Simulation summary

formula; symmetry; system; theory; remark; result
orthorhombic MoW2Si6; C222; -; PBE; -; "length of lattice vector a 4.613 Å; cell parameter along the b axis 7.997 Å; c 6.633 Å"
tetragonal MnLaSi; P4/nmm; (100) slab, film thickness 8.0 Å; PBE; -; magnetization M 0.62 μ_B/atom
InGaSb2; Pmn21; (100) surface, 4.4 Å film; PET-OMat-S (machine-learned potential); -; surface energy σ 0.31 J/m^2
trigonal Ge2PbC3; P3m1; neutral Ge-site vacancy (V_Ge) (site 1 of 2), 24-atom supercell; PBEsol; -; near-Fermi-level density of states (DOS, window half-width ≈ 0.4 eV) 0.156 states/eV per atom
rhombohedral Al2GaIn2Sb5; R3m; -; PET-MAD-S 1.6 (machine-learned potential); -; average volume per atom 31.5 Å³/atom
monoclinic Al2GaInO6; Cm; neutral O-site vacancy (V_O) (site 3 of 6), 30-atom supercell; PBE; -; "theoretical widest gap in the density of states around EF 2.347 eV; theoretical E_LUMO − E_HOMO 2.347 eV"
hexagonal Mo2TaB6; P6/mmm; neutral Ta-site vacancy (V_Ta), 36-site supercell, all Δμ = 0 relative to the elemental phases; PBEsol; doubtful; energy of formation 1.34 eV
awaruite (FeNi3); -; (111) slab, film thickness 8.2 Å; WC; doubtful; spin polarization P close to the Fermi level -65.70 %
trigonal Zn4SSeTe2; P3m1; neutral Te-site vacancy (V_Te) (site 2 of 2), 32-site supercell, all Δμ = 0 relative to the elemental phases; PET-OMat-S (machine-learned potential); -; energy of formation 2.70 eV
hexagonal SnNi3; -; (0001) slab, film thickness 4.2 Å; LDA; doubtful: it includes the strain energy of another functional's geometry; surface energy σ 2.03 J/m^2
w-InN; -; Ga on the In site (Ga_In), substitution level 1/18; LDA; doubtful: it includes the strain energy of another functional's geometry; substitution energy E_sub -0.91 eV
KBiPb; Imma; -; PET-OMat-S (machine-learned potential); -; Debye temperature from elastic constants 84.67 K